Computed values

orthorhombic zirconium pentatelluride (Cmcm), calculated at 300 K / r2SCAN+rVV10 / frequency below which heat is carried in 100 nm grains (50%): 43 cm-1 / frequency below which heat is carried in 100 nm grains (90%): 105 cm-1
orthorhombic calcium tetraborate (Pmn21), calculated at 300 K / r²SCAN / frequency below which heat is carried in 100 nm grains (50%): 206 cm-1 / frequency below which heat is carried in 100 nm grains (90%): 600 cm-1
epsilon-bismuth trioxide, calculated at 300 K / r²SCAN / frequency below which heat is carried in 100 nm grains (50%): 41 cm-1 / frequency below which heat is carried in 100 nm grains (90%): 386 cm-1
rhombohedral Ba2AgP (R-3m), calculated at 300 K / r2SCAN+rVV10 / frequency below which heat is carried in 100 nm grains (50%): 38 cm-1 / frequency below which heat is carried in 100 nm grains (90%): 88 cm-1
monoclinic BaTe3O7 (P21/c), calculated at 300 K / r²SCAN / frequency below which heat is carried in 100 nm grains (50%): 37 cm-1 / frequency below which heat is carried in 100 nm grains (90%): 284 cm-1
perovskite potassium magnesium trifluoride, calculated at 300 K / r²SCAN / frequency below which heat is carried in 100 nm grains (50%): 165 cm-1 / frequency below which heat is carried in 100 nm grains (90%): 329 cm-1
orthorhombic Cs2HfS3 (Cmcm), calculated at 300 K / r2SCAN+rVV10 / frequency below which heat is carried in 100 nm grains (50%): 63 cm-1 / frequency below which heat is carried in 100 nm grains (90%): 304 cm-1
orthorhombic Mg2OS (Pmmn), calculated at 600 K / r²SCAN / frequency below which heat is carried in 100 nm grains (50%): 167 cm-1 / frequency below which heat is carried in 100 nm grains (90%): 446 cm-1
orthorhombic PbLa3VO8 (Cmcm), calculated at 600 K / r²SCAN / frequency below which heat is carried in 100 nm grains (50%): 57 cm-1 / frequency below which heat is carried in 100 nm grains (90%): 421 cm-1
cubic TiRuIrAl (F-43m), calculated at 300 K / r²SCAN / frequency below which heat is carried in 100 nm grains (50%): 113 cm-1 / frequency below which heat is carried in 100 nm grains (90%): 290 cm-1
orthorhombic manganese aluminum germanide (Pnma), calculated at 600 K / r²SCAN / frequency below which heat is carried in 100 nm grains (50%): 79 cm-1 / frequency below which heat is carried in 100 nm grains (90%): 167 cm-1
monoclinic lanthanum magnesium titanate (P21/c), calculated at 600 K / r²SCAN / frequency below which heat is carried in 100 nm grains (50%): 65 cm-1 / frequency below which heat is carried in 100 nm grains (90%): 361 cm-1
trigonal Ba2CaTe3 (P-3m1), calculated at 600 K / r2SCAN+rVV10 / frequency below which heat is carried in 100 nm grains (50%): 51 cm-1 / frequency below which heat is carried in 100 nm grains (90%): 89 cm-1
Sr2MnAlO5 (Ima2), at 600 K / r2SCAN+U / frequency below which heat is carried in 100 nm grains (50%): 116 cm-1 / frequency below which heat is carried in 100 nm grains (90%): 528 cm-1
rhombohedral CsNdS2 (R-3m), calculated at 300 K / r2SCAN+rVV10 / frequency below which heat is carried in 100 nm grains (50%): 58 cm-1 / frequency below which heat is carried in 100 nm grains (90%): 121 cm-1
tetragonal FeIn2O4 (I41/amd), calculated at 600 K / r2SCAN+U / frequency below which heat is carried in 100 nm grains (50%): 65 cm-1 / frequency below which heat is carried in 100 nm grains (90%): 195 cm-1
trigonal CaSnRuO6 (P-31c), calculated at 300 K / r²SCAN / frequency below which heat is carried in 100 nm grains (50%): 65 cm-1 / frequency below which heat is carried in 100 nm grains (90%): 178 cm-1
Mg2HgZnSe4 (I-42m), at 300 K / r2SCAN+rVV10 / frequency below which heat is carried in 100 nm grains (50%): 61 cm-1 / frequency below which heat is carried in 100 nm grains (90%): 118 cm-1
triclinic Bi4O7 (P-1), calculated at 300 K / r²SCAN / frequency below which heat is carried in 100 nm grains (50%): 51 cm-1 / frequency below which heat is carried in 100 nm grains (90%): 339 cm-1
CdAl2SeS3 (P1), at 300 K / r²SCAN / frequency below which heat is carried in 100 nm grains (50%): 47 cm-1 / frequency below which heat is carried in 100 nm grains (90%): 138 cm-1
hexagonal WMoSe3S (P-6m2), calculated at 600 K / r2SCAN+rVV10 / frequency below which heat is carried in 100 nm grains (50%): 89 cm-1 / frequency below which heat is carried in 100 nm grains (90%): 138 cm-1
thorite (thorium orthosilicate), calculated at 600 K / r²SCAN / frequency below which heat is carried in 100 nm grains (50%): 73 cm-1 / frequency below which heat is carried in 100 nm grains (90%): 335 cm-1
Zn3InGaO6 (R3m), at 600 K / r²SCAN / frequency below which heat is carried in 100 nm grains (50%): 94 cm-1 / frequency below which heat is carried in 100 nm grains (90%): 205 cm-1
orthorhombic AuAsS (Pca21), calculated at 300 K / r2SCAN+rVV10 / frequency below which heat is carried in 100 nm grains (50%): 50 cm-1 / frequency below which heat is carried in 100 nm grains (90%): 96 cm-1